Formula, System, Theory, Remark, Total energy referenced to the bulk monoclinic (P21/c) crystal and isolated H2O molecules at T = 0 K [meV per cation], Energy of the parent bulk crystal relative to the bulk monoclinic (P21/c) phase [meV per cation]
a free-standing (100) film of 8 cation layers cut from polar orthorhombic (Pmn21) HfO2, "indexed on a 3.4 × 5.1 × 3.8 Å cell, with 2 H2O taken up on each face per 39 Å² cell", r²SCAN+rVV10, not checked against measurements, 240.4, 109.9
free-standing (011) slab of nonpolar orthorhombic (Pbcn) Hf0.5Zr0.5O2 with 8 cation layers, "indexed on a 4.9 × 5.7 × 5.2 Å cell, Hf and Zr in alternate planes, with 3 H2O taken up on each face per 38 Å² cell", PBEsol on r²SCAN+rVV10 geometries, not checked against measurements, 84.1, 146.2